First-principles data

crystal  symmetry  functional  remark  result
Al3GaPAsSb2  Amm2  r²SCAN+D4  -  directionally averaged hole effective mass (harmonic mean) 0.207 m0; mixing energy relative to Ga4PAsSb2 and Al4PAsSb2 in the Amm2 structure 7.018 meV/atom
Li5PTe  P4/mmm  PBEsol+D3(BJ)  -  directionally averaged hole effective mass (harmonic mean) 0.464 m0
GeSi6C7  I-4m2  MGGAC  -  directionally averaged hole effective mass (harmonic mean) 0.517 m0
ScSbO4  C2/m  DFT (PBEsol)  doubtful  directionally averaged hole effective mass (harmonic mean) 3.784 m0
Sn4Se7S  Cm  r²SCAN+rVV10  -  directionally averaged hole effective mass (harmonic mean) 0.528 m0
SrO3 (strontium oxide)  Aea2  optB88-vdW  -  directionally averaged hole effective mass (harmonic mean) 2.170 m0
Rb2HfClBr5  I4mm  r2SCAN meta-GGA  doubtful  directionally averaged hole effective mass (harmonic mean) 1.163 m0
SnGeS4  P2_1  r2SCAN meta-GGA  -  directionally averaged hole effective mass (harmonic mean) 1.637 m0; maximum zone-centre vibrational frequency of the computational cell 421.9 cm⁻¹; mixing energy relative to SnS2 and GeS2 in the P21 structure -16.39 meV/atom
CsNaPdO2 (cesium sodium palladium oxide)  C2/m  HSE06 hybrid DFT  doubtful  directionally averaged hole effective mass (harmonic mean) 2.713 m0
HgZnSe2 (mercury zinc selenide)  Pmn2_1  mBJ  doubtful  directionally averaged hole effective mass (harmonic mean) 0.333 m0
KRbCdFCl3  Imm2  DFT (PBEsol)  -  directionally averaged hole effective mass (harmonic mean) 1.062 m0; maximum zone-centre vibrational frequency of the computational cell 378.1 cm⁻¹
Cs2KRbPt2C4  Cm  DFT-LDA  doubtful  directionally averaged hole effective mass (harmonic mean) 0.393 m0